Computed values

Si(100)-(2×1):OH,H with one OH and one H per dimer and the OH groups aligned along one side of the row, reaction O-H* + SiMe3(NMe2) → O-SiMe3* + HNMe2 (first ligand exchange), 1.18 nm² slab cell; ωB97M-V//r²SCAN+rVV10 (remark: r2SCAN+rVV10 missed its lab check on barriers); activation barrier relative to the adsorbed state 0.49 eV; transition state energy with respect to the isolated reactants -0.29 eV; backward barrier from the adsorbed products 1.03 eV; overall reaction barrier, maximum energy rise from any state to a subsequent state, including product desorption 0.49 eV
amorphous SiO2 surface with 1.4 free OH/nm², etch step (*O)3SiF + HF(g) + HF(g) → (*O)2SiF2 + *OH + HF(g) (HF breaking the Si-O back bond, with a second HF as the proton's relay), site: Si, initial bonds: F 1.58 Å, O 1.62 Å, O 1.64 Å, O 1.66 Å, bond broken: 1.66 Å, cell area: 1.45 nm²; HSE06-D3(BJ)//r²SCAN+rVV10 with a ωB97M-V cluster correction (remark: r2SCAN+rVV10 missed its lab check on barriers; a lower adsorbed state, with the proton already passed, may exist; one patch of a glass that a learned potential made; one site of one small amorphous model; the surface is metastable, as it has a lower form); activation barrier relative to the adsorbed reactants 1.10 eV